With transition-state theory on rev-vdW-DF2//r²SCAN+rVV10, we obtain for the reaction MoCl5 → MoCl4* + Cl* at a full inhibitor layer of FC6H4NH2 (bound by FC6H4NH2 → C6H5NF* + ½ H2; 2.6 per nm²) on bare (110) face of molybdenum (1.54 nm² surface unit cell, gas-phase pressure of 10 Pa) (remark: not checked against measurements; from a constrained structure, not a true saddle; other bonds change too; the inhibitors move aside, over an unknown barrier; with estimated vibrations) a log10 of the reverse rate constant in s⁻¹ (400 °C) of 8.4.

With transition-state theory on optB88-vdW//r²SCAN+rVV10, we obtain for the reaction [C5H8N]* + Ru(tmm)(CO)3 → [C5H8N]Ru(tmm)(CO)2* + CO (Ru(tmm)(CO)3 = tricarbonyl(trimethylenemethane)ruthenium) at a full inhibitor layer of pentanenitrile (bound by BuCN → C5H8N* + ½ H2; 2.8 per nm²) on TiN(100) (clean surface) (1.78 nm² surface unit cell, gas-phase pressure of 10 Pa) (remark: not checked against measurements; with estimated vibrations) a log10 of the reverse rate constant in s⁻¹ (250 °C) of 10.1 and a log10 of the reaction probability per collision (250 °C) of -14.3.

Calculations on the reaction TiBr4 → TiBr3* + Br* at a full inhibitor layer of aniline (bound by aniline → C6H6N* + ½ H2; 5.4 per nm²) on bare (111) face of copper (1.48 nm² surface unit cell, gas-phase pressure of 10 Pa) with transition-state theory on optB88-vdW//r²SCAN+rVV10 (remark: not checked against measurements; a surface atom is drawn up, over an unknown barrier; from a constrained structure, not a true saddle; includes a rearrangement of the surface; the inhibitors move aside, over an unknown barrier; the top may be a constrained point on the way into the layer; the top of the way in, as none of the reaction's own was located; with estimated vibrations) yield a log10 of the reverse rate constant in s⁻¹ (400 °C) of -6.6.

With transition-state theory on rev-vdW-DF2//r²SCAN+rVV10, we obtain for the reaction Ru(EtCp)2 → Ru(EtCp)* + EtCp* (Ru(EtCp)2 = bis(ethylcyclopentadienyl)ruthenium) on unpassivated a-HfO2 slab without adsorbates (1.19 nm² surface unit cell, gas-phase pressure of 10 Pa) (remark: this method missed its lab check on sticking probabilities; a lower path may exist; one patch of a glass that a learned potential made) a log10 of the reverse rate constant in s⁻¹ (250 °C) of -2.0.